At the GGA-PBEsol level, ZrTa₃WC₅ [Cm] (+1.5% biaxial strain in the (010) plane) shows a maximum distance from C to its first-shell neighbors of 2.332 angstrom and a strain along the (010) plane normal of -0.921 %.
According to GGA-PBEsol, Ti2Hf3Nb2C7 [Imm2] (+1.5% biaxial strain in the (001) plane) has a maximum distance from C to its first-shell neighbors of 2.300 angstrom and a strain along the (001) plane normal of -0.757 %.
According to GGA-PBE, Nb₂CN [Pmmm] (+0.75% uniaxial strain along [010]) has a maximum distance from C to its first-shell neighbors of 2.233 angstrom and a mean strain normal to the load axis of -0.187 %.
At the GGA-PBEsol level, Ge₂SiC [Pmm2] (at 3 GPa) shows a maximum distance from C to its first-shell neighbors of 2.024 angstrom and a ΔV/V of -2.700 %.
At the GGA-PBEsol level, K₂BiCPO₇ [P2₁/m] (+3% uniaxial strain along [100]) shows a maximum distance from C to its first-shell neighbors of 1.325 angstrom and a mean strain normal to the load axis of -0.882 %.
According to rev-vdW-DF2, SiCN₂H₅BrCl₂ [Pmm2] (at 0.5 GPa) has a maximum distance from C to its first-shell neighbors of 1.091 angstrom and a ΔV/V of -2.349 %.
According to r²SCAN, Nb₆SiC₂N₃ [Amm2] (-0.8% uniaxial strain along [001]) has a maximum distance from C to its first-shell neighbors of 2.298 angstrom and a mean strain normal to the load axis of 0.209 %.
At the GGA-PBEsol level, Pb₃C₂Ge [Cmc2₁] (at 8 GPa) shows a maximum distance from C to its first-shell neighbors of 2.291 angstrom and a ΔV/V of -9.460 %.
According to GGA-PBEsol, Nb₄CP₃ [Pmmm] (at 10 GPa) has a maximum distance from C to its first-shell neighbors of 2.413 angstrom and a ΔV/V of -4.607 %.
According to GGA-PBEsol, Ge₇C [C2/m] (+0.75% biaxial strain in the (001) plane) has a maximum distance from C to its first-shell neighbors of 2.101 angstrom and a strain along the (001) plane normal of -0.455 %.
At the r²SCAN level, Sn₂Si₃CGe₄ [Imm2] (+2% biaxial strain in the (001) plane) shows a maximum distance from C to its first-shell neighbors of 2.332 angstrom and a strain along the (001) plane normal of -1.605 %.
At the GGA-PBE level, Ti4CN3 [Cmmm] (+0.5% biaxial strain in the (100) plane) shows a maximum distance from C to its first-shell neighbors of 2.128 angstrom and a strain along the (100) plane normal of -0.266 %.